bare monoclinic HfO2(-111), Ta atom (in F4Ta; bonded to 4 F, and to 3 O of the surface) of reacted TaF5 (split into F4Ta (on Hf and O) and F (on Hf)), coverage 0.76 per nm²
functional: PBEsol ΔSCF on r2SCAN+rVV10 geometries
remark: not checked against measurements; other products may be lower; less sure for a transition metal in a compound
Ta 4f7/2 core-level shift with respect to Ta bound to 5 F atoms in gaseous TaF₅: -3.40 eV

gas-phase oxidative addition IrCp + H2O → IrHCp(OH)
functional: ωB97X-D3(BJ)
Ir Hirshfeld charge (product): 0.15 e

clean Ir(111), F atom (bonded to Ir of the surface) of reacted SF4 (split into F3S (on Ir) and F (on Ir)), adsorbed at an areal density of 0.98/nm²
functional: RPBE ΔSCF on r2SCAN+rVV10 geometries
remark: not checked against measurements; other products may be lower
ΔEB(F 1s) + Φ(adsorbate-free surface), relative to the average over 4 F bonded to S in gaseous SF₄: -6.53 eV

O vacancy near the interfaces of HfO₂ over SiO₂ on Si(110), a-SiO₂ on the top Si(110) face, 0.8 Å into the SiO₂ from interface 1, site coordination 2 Si
functional: DFT-HSE06
remark: one site in one model; one charge is only metastable; this method missed its lab check
E − Ev of Si for the vertical +2 → +1 transition: 0.15 eV
Franck-Condon shift in the final state of the +2 → +1 charge transition: 0.22 eV
ΔQ (+2/+1): 2.6 amu^½ Å